DFT results

Task: estimate the r²SCAN shifted to the HSE06 gap result for Rb3K3ZnF8 (R-3m, #166).
Answer: optical absorption edge at 1 μm⁻¹ (direct transitions only) 7.34 eV, computed absorption onset relative to the band gap 0.85 eV, optical absorption edge at 10 μm⁻¹ (direct transitions only) 9.43 eV, α_dir(589 nm) 0.00 per μm and ideal PCE at 0.5 μm absorber thickness (direct transitions only) 0.0 %

Q: What does r²SCAN give for Y3Au4Ge2 (C2/m, #12)?
A: The Fermi-level DOS including spin-orbit effects is 0.28 per eV per atom.

Q: What does r²SCAN give for Au3Sn2Ge2 (C2/m, #12)?
A: The Fermi-level DOS including spin-orbit effects is 0.32 per eV per atom.

Q: What does r²SCAN give for Ag4Au3Sn2 (C2/m)?
A: The Fermi-level DOS including spin-orbit effects is 0.29 per eV per atom.

Q: What does r²SCAN shifted to the HSE06 gap give for Na3Cr2SbS6 (C2/m)?
A: The n (λ = 589 nm, E nearly ⊥ ab) is 2.55, the principal refractive index at 589 nm (8° from a) is 2.84 and the index of refraction for b-polarized light (589 nm) is 2.86.

Q: What does r²SCAN shifted to the HSE06 gap + spin-orbit coupling give for cesium hexabromobismuthate(III) (P4_2/m, #84)?
A: The optical absorption edge at 1 μm⁻¹ (direct transitions only) is 3.32 eV, the computed absorption onset relative to the band gap is 0.08 eV, the optical absorption edge at 10 μm⁻¹ (direct transitions only) is 3.35 eV, the α_dir(589 nm) is 0.00 per μm and the ideal PCE at 0.5 μm absorber thickness (direct transitions only) is 2.1 %.

Task: estimate the r²SCAN result for Mg2Pd5GaSi2 (P4/mbm, #127).
Answer: bandwidth of hyperbolic dispersion 0.00 eV and mean imaginary dielectric constant ε₂ due to interband transitions at wavelengths of 800 to 2500 nm 43

Task: estimate the r²SCAN+U result for CsCaCrF6 (Imma, #74).
Answer: hull distance 14 meV per atom and ρ 3.61 g cm⁻³